{"formula": "spinel nickel germanate", "case": "biaxially strained by -1% in the (001) plane", "experiment": "unstrained Ni2GeO4 (cubic, Fd-3m): ordered moment 2.2 μB (for Ni, 4.2 K)", "xc": "mTASK", "maximum spin magnetic moment on a single atom [Bohr magnetons]": 1.720}
{"formula": "MnO6SnSr2", "sg": "I4/m, tetragonal", "case": "biaxially strained by -2.4% in the (001) plane", "xc": "DFT-r2SCAN", "maximum spin magnetic moment on a single atom [Bohr magnetons]": 2.590, "E_strained − E_unstrained [meV atom⁻¹]": 14.58, "average in-plane stress (tensile positive) [GPa]": -8.307}
{"formula": "Cu2Br3Cl", "sg": "Pm", "case": "on the lattice of Ag2Br3Cl", "xc": "HSE06+D3(BJ)", "maximum spin magnetic moment on a single atom [Bohr magnetons]": 0.585}
{"formula": "PbRe2O6", "sg": "P-31m", "xc": "HSE12s", "maximum spin magnetic moment on a single atom [Bohr magnetons]": 1.275}